Calculated properties

crystal  symmetry  method  remark  hole mass (harmonic mean over directions) [m_e]
Cs3RbCl2Br2  I4/mmm  GGA-PBE  doubtful  1.732